{"formula": "free-standing ZrO₂ slab (parent phase: tetragonal P42/nmc, orientation: (110), cation layers: 4)", "case": "top and bottom surfaces each with 2 H₂O added per 26 Å², Miller indices of the 3.6 × 3.6 × 5.2 Å cell", "xc": "r2SCAN+rVV10", "remark": "not checked against measurements; sensitive to the arrangement of H", "absolute value of the vacuum-level discontinuity across the film [eV]": 0.01}
{"formula": "a 4-atom Ag cluster on bare α-Al2O3(0001)", "case": "lowest heaped or upright form", "xc": "r2SCAN+rVV10", "r_min(Ag-Ag) within the cluster [Å]": 2.59, "shortest distance to a surface O atom [Å]": 2.30, "qB(cluster) [e]": -0.01, "Hirshfeld net spin population N↑ − N↓ of the cluster [μB]": 0.0, "adhesion energy of the cluster to the support, without cluster relaxation energy (positive = attractive) [eV]": 3.03}
{"formula": "the gas-phase dissociation MgCl(OSiMe3) → Mg(OSiMe3) + Cl", "xc": "PBE0-D3(BJ)//ωB97X-D3(BJ)", "remark": "not checked against measurements", "bond strength (BDE, 0 K) [eV]": 4.65}
{"formula": "Co impurity at the coincidence-matched Ru(0001)/bilayer-graphene heterointerface", "case": "0.82 nm² per solute atom, 13:16 coincidence of surface unit cells, 13.9° in-plane rotation, strain in graphene of -1% and -1%", "xc": "RPBE+D4", "remark": "the same calculation in r2SCAN missed its lab check; an idealized interface, with no sites tried inside the graphene", "per-solute change in Griffith work of fracture with the solute retained on the graphene surface (Rice-Wang theory, negative if embrittling) [eV]": 4.58}
{"formula": "Pt(111) with 8.4 F/nm² on the terrace", "case": "etch step *PtF4 + *F → PtF5(g) (the Pt is an adatom, and takes F from the terrace), 1.07 nm^2 surface supercell", "xc": "transition-state theory on rev-vdW-DF2//r2SCAN+rVV10", "remark": "not checked against measurements; a higher saddle may lie on the way; its electronic state is in doubt; the products lie above the transition state", "log10(k [s⁻¹]) of the activated step at 25 °C": 2.7, "log10(k [s⁻¹]) of the activated step at 250 °C": 7.0, "log10(k [s⁻¹]) of the activated step at 600 °C": 9.3}
{"formula": "free-standing ZrO₂ slab (parent phase: tetragonal P42/nmc, orientation: (101), cation layers: 6)", "case": "indexed on a 3.6 × 3.6 × 5.2 Å cell, bare, doped with 1 Ge for Zr per 45 Å² cell, dopants in the second cation layer", "xc": "one-shot HSE06 on r2SCAN+rVV10 orbitals and geometries", "remark": "the same calculation in r2SCAN+rVV10 missed its lab check", "segregation energy from the film's middle (negative if favorable) [eV per Ge]": -0.069}
{"formula": "CH₃CH₂CH₃ adsorbed on the ScSi (010) face terminated by scandium and silicon (c axis shortest, b axis longest)", "xc": "detailed balance with unit sticking on r2SCAN+rVV10//rev-vdW-DF2", "remark": "the same calculation in rev-vdW-DF2 missed its lab check on binding energies; the program warned about an electronic state", "log10 of the rate constant for desorption in s⁻¹ at 200 °C": 10.7, "log10 of the rate constant for desorption in s⁻¹ at 300 °C": 11.6, "log10 of the rate constant for desorption in s⁻¹ at 400 °C": 12.2}
{"formula": "NbPd₂", "sg": "Immm, no. 71", "case": "(110)-oriented single crystal, current direction [11̄0], completely diffuse boundary scattering at the surfaces", "xc": "r2SCAN + a Boltzmann size-effect model", "remark": "not checked against measurements; its bulk resistivity comes from a calculation that missed its lab check", "line resistivity at 295 K (5 nm CD, aspect ratio 1) [μΩ-cm]": 24.4, "line resistivity at 295 K (10 nm CD, aspect ratio 1) [μΩ-cm]": 17.3, "line resistivity at 295 K (20 nm CD, aspect ratio 1) [μΩ-cm]": 13.7}
{"formula": "reaction Al(CH3)2(Cp)* → Al(CH3)2* + (Cp)* on Al/Ni-terminated NiAl(110)", "xc": "r2SCAN+rVV10//rev-vdW-DF2", "remark": "this method puts whole depositions too far uphill", "reaction energy E_rxn, non-interacting separate adsorbates [eV]": -0.17}
{"formula": "the gas-phase dissociative ionization e⁻ + LaHCl2 → LaHCl + Cl⁺ + 2 e⁻", "xc": "r2SCAN-D4//ωB97X-D3(BJ)", "remark": "not checked against measurements", "thermochemical threshold Eth(0 K) [eV]": 18.31}
{"formula": "gaseous MnCl(CO)2", "case": "name: dicarbonylchloromanganese", "xc": "ωB97M-V//ωB97X-D3(BJ)", "GS spin multiplicity": 5}
{"formula": "wurtzite-structure GaN containing 4.17 at.% zinc and 4.17 at.% silicon relative to total cations", "case": "0 GPa, Ga₄₄Zn₂Si₂N₄₈ quasirandom supercell, single configuration", "xc": "r²SCAN", "remark": "not checked against measurements", "piezoelectrically stiffened longitudinal sound velocity along the c axis [km/s]": 8.20}